C15 CaAl2 (Fd-3m), Pb substituting for Al, 1 in 32 | DFT (LDA) | density of electronic states g(E) within roughly 0.4 eV on either side of the Fermi level 0.480 states/eV per atom
LiCH3S3 (Pna2_1, orthorhombic), neutral V_H center (site 3 of 3), supercell size: 64 atoms | HSE03 | theoretical maximum bandgap in the neighbourhood of the Fermi energy 1.817 eV | theoretical gap between the highest occupied and lowest unoccupied levels 1.389 eV | net magnetic moment of the simulation cell (spin only) 1 μB | largest local spin magnetic moment μ_spin 0.292 μB
(100) BaBrCl surface (P4/nmm, tetragonal), slab thickness = 7.4 Å | DFT-PBE | specific surface energy 0.19 J m⁻²
LuO3Y (P3m1, trigonal) | DFT-r2SCAN | mean atomic volume 13.2 Å³/atom
Ti2Pt2SiGe (P-4m2), Co substituting for Pt, 1 in 8 | DFT-r2SCAN (remark: doubtful: the moment doesn't fit the electron count, so bands are partly filled on this k-mesh) | net magnetic moment of the simulation cell (spin only) 0.756 μB | largest local spin magnetic moment μ_spin 0.102 μB
Sn2Si3GeN8 (Pm) | DFT-r2SCAN | average electronic part of the relative permittivity 4.832 | direction-averaged n(0) 2.198
half-Heusler AuScSn (F-43m, cubic), Ag_Au center, sublattice concentration 1/16 | DFT-r2SCAN | a 6.466 Å | ⟨dNN⟩ (dopant site, 8-fold coordination) 2.802 Å | volume change per atom 0.048 %
TaMo (Cmmm), (100) surface, 9.7 Å film | DFT-PBEsol | density of electronic states g(E) within roughly 0.2 eV on either side of the Fermi level 1.283 states/eV per atom
W2SSe3 (C2/m), sheet, 2 layers | r2SCAN+D3(BJ) | cleavage energy 0.48 J m⁻²
TaRu2Al (P4/mmm), Pt substituting for Ru, 1 in 16 | revPBE | density of electronic states g(E) within roughly 0.4 eV on either side of the Fermi level 0.371 states/eV per atom
3R-tungsten(IV) sulfide, atomically thin sheet, number of layers: 3 | PBE+rVV10L (remark: doubtful) | conduction band minimum below the vacuum level 4.00 eV
CNb2S2, P_S center in a sheet, 7.14% P doping | DFT (LDA) | density of electronic states g(E) within roughly 0.4 eV on either side of the Fermi level 0.294 states/eV per atom
MoS2Se6W3 (P3m1, trigonal), neutral S_Se center (site 3 of 6), supercell size: 36 atoms | HSE06@PBE | theoretical maximum bandgap in the neighbourhood of the Fermi energy 1.015 eV | theoretical gap between the highest occupied and lowest unoccupied levels 1.015 eV
ordered ZnS0.5Se0.5 (P3m1, trigonal) | HSE06@PBE | theoretical maximum bandgap in the neighbourhood of the Fermi energy 2.589 eV | theoretical gap between the highest occupied and lowest unoccupied levels 2.589 eV
HfN5Nb2Zr2 (Cm, monoclinic) | DFT-PBE | average nearest-neighbor distance around Hf (CN = 6) 2.228 Å | average nearest-neighbor distance around Nb (CN = 6) 2.268 Å
MoNbTe4 (P-6m2, hexagonal), Fe_Mo center, sublattice concentration 1/4 | DFT (LDA) (remark: doubtful: it includes the strain energy of another functional's geometry) | substitution energy 1.58 eV
PbGe7 (P3m1), neutral Ge vacancy (site 2 of 7), 32-atom cell, Pb-rich | DFT-PBE (remark: doubtful: it includes the strain energy of another functional's geometry) | formation energy 1.31 eV
C2SiZr (P6_3mc, hexagonal) | PET-OMAD-S (machine-learned potential) | Hill shear modulus 56.21 GPa | modulus of elasticity (Hill average) 151.0 GPa | C11 260.1 GPa | C12 99.40 GPa | C13 103.8 GPa | C33 312.4 GPa
SiGe (P3m1), In substituting for Si, 1 in 18 | RPBE (remark: doubtful: it includes the strain energy of another functional's geometry) | substitution energy 0.77 eV
TiSnSe4 (Pmn21), sheet, 1 layer | rVV10 | enthalpy of formation -0.54 eV per atom
La3Sc, (0001)-oriented film, ~8 Å thick, outermost La replaced by Lu | DFT-PBE (remark: doubtful) | density of electronic states g(E) within roughly 0.2 eV on either side of the Fermi level 1.931 states/eV per atom
IrO4Ti (Cmmm, orthorhombic), Cl_O center (next to 1 Ir and 2 Ti), sublattice concentration 1/16 | DFT-PBE | density of electronic states g(E) within roughly 0.4 eV on either side of the Fermi level 0.338 states/eV per atom
bismuth tellurium chloride (P6_3mc, hexagonal), atomically thin sheet, 1-layer-thick film | DFT (LDA) (remark: doubtful: it includes the strain energy of another functional's geometry) | enthalpy of formation -0.61 eV per atom
InB3N4 (P-43m) | DFT-PBE (remark: doubtful: it includes the strain energy of another functional's geometry) | enthalpy of formation -0.13 eV per atom
rock-salt cadmium monoxide, F_O center, sublattice concentration 1/16 | SevenNet-l3i5 (machine-learned potential) | substitution energy -1.04 eV
Al3CoCuNi (C2, monoclinic), Fe_Ni center, sublattice concentration 1/4 | DFT-PBEsol | density of electronic states g(E) within roughly 0.4 eV on either side of the Fermi level 0.467 states/eV per atom | spin polarisation in the vicinity of the Fermi level -0.90 % | net magnetic moment of the simulation cell (spin only) 0.491 μB | largest local spin magnetic moment μ_spin 0.285 μB
(100) D022 titanium trialuminide surface (I4/mmm, tetragonal), slab thickness = 7.6 Å | DFT (LDA) | nearest-neighbor distance averaged over all atoms 2.675 Å | extent of the slab's atomic coordinates along the surface normal 5.776 Å | closest atom–atom distance 2.658 Å
(110) lithium metagallate surface (P4/mmm, tetragonal), slab thickness = 6.4 Å | PBE+D3(BJ) | conduction band minimum below the vacuum level 5.21 eV
ordered Sn0.5Ge0.5 (Pmma, orthorhombic) | DFT-PBEsol | density of electronic states g(E) within roughly 0.4 eV on either side of the Fermi level 0.101 states/eV per atom
AlGa5N6 (R3, rhombohedral), O_N center (site 4 of 4), 8.33% O doping | DFT-PBE | a 5.578 Å | c lattice constant 15.75 Å | ⟨dNN⟩ (dopant site, 4-fold coordination) 2.037 Å | volume change per atom 1.905 %
(001) tetragonal lanthanum carbide surface (I4/mmm, tetragonal), slab thickness = 13.1 Å | DFT-r2SCAN (remark: doubtful: it includes the strain energy of another functional's geometry) | specific surface energy 0.86 J m⁻²
PS3Sn (R-3, rhombohedral) | DFT-HSE06 | theoretical maximum bandgap in the neighbourhood of the Fermi energy 2.098 eV | theoretical gap between the highest occupied and lowest unoccupied levels 2.098 eV